First-principles data

1. MnZnS2 in Cm, monoclinic, neutral Zn self-interstitial, periodic cell with 32 atoms: DFT-r2SCAN net spin moment of the cell 1.938 μB, largest spin moment on one atom 4.086 μB
2. ScInN2 in R-3m, neutral In vacancy, 32-atom cell: DFT-PBE (remark: doubtful) net spin moment of the cell 0.461 μB, largest spin moment on one atom 0.187 μB